monoclinic MgNi2O4 (P2/m, #10)
functional: r2SCAN+U
volume: 10.0 Å³ per atom